Simulation summary

Task: estimate the WC result for MnGa₂ in P4/mmm.
Answer: magnetic moment 0.48 μ_B/atom

Q: What does HSE06 give for RhFe₇ in Fm-3m?
A: The magnetic moment is 2.82 μ_B/atom.